Simulation summary

When NiFe2Se4 (C2/m) is calculated with PBEsol+DMFT, the largest screened d-shell local moment in the paramagnetic phase is 2.032 μ_B and the largest instantaneous d-shell magnetic moment is 2.507 μ_B.